DFT-LDA predicts that charge-compensated Ca-doped tetragonal Hf0.5Zr0.5O2 (P42/nmc) with Ca on 6.25% of cation sites and vacancies on 3.12% of O sites (film constrained in plane to the (111) net of the polar phase, biaxially strained by -2%, own lowest-energy orientation, alloy modeled by one Hf15Zr15Ca2O62 SQS) (remark: the same calculation in r2SCAN+rVV10 missed its lab check; the tetragonal cell is distorted, and is tetragonal only on average) has an orientationally averaged static dielectric constant, clamped cell of 25.0, a static relative permittivity perpendicular to the film plane, strain held fixed, 4-fold axis inclined about 55° to the normal of 29.2, a smallest principal component of the clamped static dielectric tensor of 21.6, an intermediate principal component of the static permittivity tensor (clamped) of 24.3 and a highest principal component of the static clamped-strain permittivity of 29.3.

rev-vdW-DF2//r²SCAN+rVV10 gives the etch step (*O)3ZrF + H2O(g) → (*O)2ZrF(OH)···*OH (H2O adding across the Zr-O back bond; Zr in place of the reacting Si atom) on (101)-oriented α-cristobalite SiO2 with 4.9 single surface silanol groups per square nanometer (in-plane cell area of 1.63 nm²) (remark: r2SCAN+rVV10 missed its lab check on barriers) a barrier height ΔE‡ above the adsorbed pre-reaction complex of 0.79 eV, a transition-state energy relative to the separated reactants of -0.18 eV and an E_a,rev of 0.09 eV.

ωB97M(2)//PBE0-D3(BJ) gives the gas-phase reaction SnCl4 + H2O → SnCl3(OH) + HCl (remark: not checked against measurements; the barrier from the reactants' complex may be much higher) a single-step enthalpy of the transition state relative to separated reactants at 298 K of 63.5 kJ/mol.

LAK on r²SCAN geometries gives an In atom (neighbours O at 2.05, 2.09, 2.10 and 2.16 Å; nearest metal Ga at 3.17 Å; 2.1 Å from the defect) at an O vacancy (charge +2; the missing O was bonded to 2 In, 1 Ga and 1 Zn; nearest metals In at 2.1 Å, Ga at 2.2 Å, Zn at 2.5 Å, Zn at 3.6 Å and In at 3.6 Å) in amorphous In-Ga-Zn-O (In:Ga:Zn = 1:3:2) (remark: such values missed their lab check, which had only other elements; a learned potential made the glass) a ¹¹⁵In quadrupole coupling C_Q (eQV_zz/h) of -168 MHz and a η_Q of 0.64.

HSE gives Ti_i (intralayer) in free-standing monolayer 2H-MoS2 (remark: the same atoms are lower as another defect; such values missed their lab check) a (0/+) charge transition level above the VBM of 0.51 eV, a (0/+) charge transition level below the CBM of 1.71 eV, a charge-state transition energy E(+1/0) on the absolute vacuum scale of -5.87 eV, a (-/0) charge transition level above the VBM of 1.72 eV, a (-/0) charge transition level below the CBM of 0.51 eV and a charge-state transition energy E(0/-1) on the absolute vacuum scale of -4.66 eV.

RPBE//rev-vdW-DF2 predicts that SiFI3 surface species on a Mo3Si(110) slab with silicon termination (remark: the same calculation in rev-vdW-DF2 missed its lab check on binding energies; some starts fell apart, so it may be short-lived) has a free energy of adsorption with harmonic vibrational contributions at 200 °C and 10 Pa of 0.58 eV, a free energy of adsorption with harmonic vibrational contributions at 300 °C and 10 Pa of 0.85 eV and a free energy of adsorption with harmonic vibrational contributions at 400 °C and 10 Pa of 1.11 eV.

PBE0-D3(BJ)/SMD//B3LYP-D4 predicts that the rupture of the Si–N linkage of Si(OH)3–NHSiF3 (a molecular model of silicon nitride) by HF and H3O⁺ acting together in water (1 M pre-complexed etchant, +3 explicit H2O, associative route) (remark: this method missed its lab check; the change with temperature is unreliable; ωB97M-V's Si-N barriers are far below those from measured etch rates) has a log10 of the per-bond transition state theory rate in s⁻¹ at 80 °C with 1 M preformed etchant complex of 2.8.

r²SCAN+rVV10 gives HBr/Al(111), clean surface (coverage 0.91 per nm², reacted: split into Br (on Al) and H (on Al), 1 Br-H bond opened) (remark: this method missed its lab check; other products may be lower) a ΔE_ads, reactive, from the gas phase (exothermic < 0) of -1.21 eV.